With MACE-MPA-0 (machine-learned potential), we obtain for InAl6P7 in R3m an average volume per atom of 21.5 Å3/atom.
Calculations on C5H3Cl2HgI2As in C2/c with DFT-LDA (remark: doubtful) yield an effective mass of electrons of 1.11 mₑ.
With WC, we obtain for RhPt2Cu4Ni in I4/mmm (-1% biaxial strain in the (001) plane) a near-Fermi-level density of states (DOS, window half-width ≈ 0.2 eV) of 1.403 states/eV per atom.
Calculations on Au4AgGa in Cmmm with r2SCAN meta-GGA yield a Debye temperature from elastic wave velocities of 143.0 K.
With HSEsol, we obtain for K3SeO4F in P-43m (remark: doubtful) a directionally averaged hole effective mass (harmonic mean) of 5.191 mₑ.
Calculations on MgGeO3 in P21/m (+3% uniaxial strain along [010]) with LMBJ (remark: doubtful) yield a directionally averaged hole effective mass (harmonic mean) of 4.103 mₑ.
With SevenNet-l3i5 (machine-learned potential), we obtain for InGa2Al2P5 in I-4m2 an average volume per atom of 21.8 Å3/atom.
Calculations on Sr2CaBr6 in C2/m with PBEsol+D3(BJ) yield an average volume per atom of 31.6 Å3/atom.
Calculations on AgCuHgSiSe4 in I-4 with SCAN0 yield a calculated energy gap of 1.62 eV.
With r2SCAN meta-GGA, we obtain for InAl5N6 in P3m1 a lattice parameter a of 3.169 angstrom, a unit-cell edge length c of 15.45 angstrom, a mass density of 4.124 g cm⁻³, a mean nearest-neighbour (NN) spacing of 1.902 angstrom, a shortest In–neighbor distance in the first coordination shell of 2.059 angstrom and a maximum first-shell bond length around indium of 2.197 angstrom.
Calculations on Ba4Zn2PNAs2 in Pm (-1% biaxial strain in the (001) plane) with BLYP+D3(BJ) yield a directionally averaged hole effective mass (harmonic mean) of 0.270 mₑ.
Calculations on Mo2WGe2 in P4/mbm (on the lattice of Ti2WGe2) with DFT (PBEsol) yield a near-Fermi-level density of states (DOS, window half-width ≈ 0.2 eV) of 0.767 states/eV per atom.
With DFT (PBEsol), we obtain for AgNiF4 in P21/c (spins up-down-up-down) a near-Fermi-level density of states (DOS, window half-width ≈ 0.4 eV) of 0.792 states/eV per atom, a largest single-site spin moment (m_max) of 1.402 μB and an energy relative to the FM-initialized state of 23.93 meV per Ni atom.
Calculations on VRu4Ge3 in I4/mmm with SCAN yield a near-Fermi-level density of states (DOS, window half-width ≈ 0.2 eV) of 0.286 states/eV per atom and a largest single-site spin moment (m_max) of 0.932 μB.
With DFT (PBEsol), we obtain for TiW2Ga3 in Cmmm a frequency of the lowest Γ-point optical mode (negative values denote imaginary frequencies) of -28.63 cm^-1.
Calculations on Mo8Ni in I4/mmm with DFT (PBEsol) yield an average volume per atom of 14.9 Å3/atom.
Calculations on PdFe6 in C2/m with r2SCAN meta-GGA yield an average nearest-neighbor distance at the 12-coordinate Fe site of 2.632 angstrom.
Calculations on Cs2CdTiO4 in I-4 with MACE-MPA-0 (machine-learned potential) (remark: without LO-TO splitting) yield a highest-frequency Γ mode without LO–TO splitting of 716 cm^-1.
Calculations on LiAg2TlSe2 in P-3m1 with GAM (remark: doubtful: the cell is unstable against strain in DFT) yield a C11 of 44.69 GPa, a C12 of 46.22 GPa, a C13 of 14.72 GPa, a C33 of 28.03 GPa and a C44 of 5.07 GPa.
With SevenNet-l3i5+D3(BJ) (machine-learned potential), we obtain for Sr2SiPtO6 in I4/m a frequency of the lowest Γ-point optical mode (negative values denote imaginary frequencies) of 76.21 cm^-1.
With PBEsol+DMFT, we obtain for TiAgGa in P63/mmc (+1.5% biaxial strain in the (0001) plane, other dimensions held) a largest persistent d-electron local moment in the paramagnet of 0.432 μB, a maximum instantaneous local moment of a d shell of 1.721 μB and an effective mass enhancement of 1.355.
With HSE06 hybrid DFT, we obtain for ZnTe in P6422 (at 2 GPa) a lattice parameter a of 4.258 angstrom, a unit-cell edge length c of 9.632 angstrom, a mass density of 6.357 g cm⁻³, a mean nearest-neighbour (NN) spacing of 2.666 angstrom, a shortest Zn–neighbor distance in the first coordination shell of 2.666 angstrom and a maximum first-shell bond length around zinc of 2.666 angstrom. When ZnTe (zincblende, F-43m) at ambient pressure is measured, the density is 5.64 g/cm³.
Calculations on LaSc3Co4Ge2Si2 in I4mm (-3% biaxial strain in the (001) plane) with HSE06 hybrid DFT yield a calculated minimum vertical band gap of 0.356 eV.
With G0W0+BSE, we obtain for LiScSn2O6 in R3 a refractive index n at 589 nm with electron-hole interaction of 2.184.
Calculations on Cu4Al2InBS8 in C2 (-1% biaxial strain in the (001) plane) with r2SCAN meta-GGA yield a maximum first-shell bond length around copper of 2.415 angstrom and a strain perpendicular to the (001) plane of 0.835 %.
Calculations on Ti2Al3Ir3 in R-3m with BEEF-vdW yield an average volume per atom of 15.1 Å3/atom.
Calculations on Ta3MoN2 in P-3m1 (P-3m1 order with 12% unlike pairs) with GAM yield a near-Fermi-level density of states (DOS, window half-width ≈ 0.4 eV) of 0.545 states/eV per atom.
With HLE17, we obtain for AgInSe2 in P42/m (+1% uniaxial strain along [100], other dimensions held) an effective mass of electrons of 0.56 mₑ.
With HSE06+D3, we obtain for CO2 in P42/mnm (at 1.5 GPa) a lattice parameter a of 4.132 angstrom, a unit-cell edge length c of 4.653 angstrom, a mass density of 1.840 g cm⁻³, a mean nearest-neighbour (NN) spacing of 1.161 angstrom, a shortest O–neighbor distance in the first coordination shell of 1.161 angstrom and a maximum first-shell bond length around oxygen of 1.161 angstrom. As measured, CO2 (solid, Pa-3) at ambient pressure has a density of 1.54 g/cm³ (194.7 K, initial density of shock-experiment sample).
With vdW-DF2, we obtain for Zn2Cd3S3Se2 in Imm2 (remark: doubtful: it includes the strain energy of another functional's geometry) a ΔHf of -0.86 eV atom⁻¹.
Calculations on Ba2BiTaO6 in Amm2 with rSCAN (remark: doubtful) yield an effective mass of electrons of 7.50 mₑ.
Calculations on TiTa2VC4 in R3m with DFT (PBEsol) yield an average volume per atom of 10.2 Å3/atom.